First-principles data

| crystal | space group | case | functional | remark | result |
|---|---|---|---|---|---|
| Cr<sub>4</sub>SbSe<sub>8</sub> | R-3m, rhombohedral | neutral missing Se atom (V<sub>Se</sub>) (3-fold site), supercell of 26 atoms | DFT-HSE06 | - | total spin magnetic moment of the cell 24 μ_B; largest atomic spin magnetic moment 3.387 μ_B |
| GaAl<sub>5</sub>N<sub>4</sub>P<sub>2</sub> | Cm, monoclinic | neutral antisite Al on the P sublattice (Al<sub>P</sub>) (site 2 of 2), supercell of 24 atoms | SCAN+rVV10 | doubtful | total spin magnetic moment of the cell 0.375 μ_B; largest atomic spin magnetic moment 0.039 μ_B |
| CrPd<sub>14</sub>Ga | P4/mmm, tetragonal | neutral interstitial B atom (B<sub>i</sub>), supercell of 32 atoms | DFT-HSE06 | doubtful | total spin magnetic moment of the cell 3.317 μ_B |
| CdZn<sub>2</sub>O<sub>3</sub> | Pm, monoclinic | Fe dopant on a Zn site (Fe<sub>Zn</sub>) (site 2 of 4), 1-in-8 replacement | DFT (LDA) | doubtful: the moment doesn't fit the electron count, so bands are partly filled on this k-mesh | total spin magnetic moment of the cell 4.564 μ_B; largest atomic spin magnetic moment 3.881 μ_B |
| magnesium acetylide | P4<sub>2</sub>/mnm, tetragonal | Co dopant on a Mg site (Co<sub>Mg</sub>), 1-in-16 replacement | DFT-r2SCAN | - | total spin magnetic moment of the cell 1 μ_B; largest atomic spin magnetic moment 1.036 μ_B |
| Ba<sub>3</sub>Ta<sub>2</sub>O<sub>8</sub> | R-3m, rhombohedral | W dopant on a Ta site (W<sub>Ta</sub>), 1-in-4 replacement | DFT-PBEsol | - | total spin magnetic moment of the cell 0.927 μ_B; largest atomic spin magnetic moment 0.330 μ_B |
| 2H-cuprous aluminate | P6<sub>3</sub>/mmc, hexagonal | Zn dopant on a Cu site (Zn<sub>Cu</sub>), 1-in-8 replacement | BEEF-vdW | - | total spin magnetic moment of the cell 0.938 μ_B; largest atomic spin magnetic moment 0.184 μ_B |
| Mg<sub>3</sub>VO<sub>4</sub> | P2/c, monoclinic | neutral missing O atom (Va<sub>O</sub>) (next to 4 Mg and 2 V), supercell of 32 atoms | DFT-PBEsol | - | total spin magnetic moment of the cell 0.000 μ_B; largest atomic spin magnetic moment 2.056 μ_B |
| NiAs-type barium monoxide | P6<sub>3</sub>/mmc, hexagonal | W dopant on a Ba site (W<sub>Ba</sub>), 1-in-18 replacement | DFT-PBEsol | doubtful: the moment doesn't fit the electron count, so bands are partly filled on this k-mesh | total spin magnetic moment of the cell 2.5 μ_B; largest atomic spin magnetic moment 0.713 μ_B |
| Ga<sub>5</sub>N<sub>2</sub>As<sub>2</sub>Sb | R3m, rhombohedral | Si dopant on an As site (Si<sub>As</sub>) (site 1 of 2), 1-in-8 replacement | MS1 | doubtful: the moment doesn't fit the electron count, so bands are partly filled on this k-mesh | total spin magnetic moment of the cell 0.509 μ_B; largest atomic spin magnetic moment 0.026 μ_B |
| Mg<sub>2</sub>Al<sub>2</sub>S<sub>2</sub>Se<sub>3</sub> | - | neutral antisite Al on the Mg sublattice (Al<sub>Mg</sub>) in a sheet, supercell of 36 atoms | DFT-r2SCAN | doubtful | total spin magnetic moment of the cell 0.333 μ_B; largest atomic spin magnetic moment 0.013 μ_B |
| zinc-blende cadmium sulphide | F-43m, cubic | Ti dopant on a Cd site (Ti<sub>Cd</sub>), 1-in-16 replacement | DFT-r2SCAN | doubtful | total spin magnetic moment of the cell 1.927 μ_B; largest atomic spin magnetic moment 1.478 μ_B |
| SrMoGeO<sub>5</sub> | C2/c, monoclinic | neutral missing O atom (V<sub>O</sub>) (site 1 of 3), supercell of 32 atoms | DFT-PBEsol | - | total spin magnetic moment of the cell 9.995 μ_B; largest atomic spin magnetic moment 1.529 μ_B |
| trirutile nickel tantalate | - | Co dopant on a Ni site (Co<sub>Ni</sub>), 1-in-4 replacement | DFT-r2SCAN | - | total spin magnetic moment of the cell 9 μ_B; largest atomic spin magnetic moment 2.640 μ_B |
| 2H-SiC | P63mc | Ir substituting for Si, 4.17% Ir | DFT-PBEsol | - | total spin magnetic moment of the cell 1 μ_B; largest atomic spin magnetic moment 0.223 μ_B |
| NiB4O7 | Cmcm | Si substituting for B (site 2 of 2), 1 in 16 | DFT-PBEsol | - | total spin magnetic moment of the cell 7 μ_B; largest atomic spin magnetic moment 1.486 μ_B |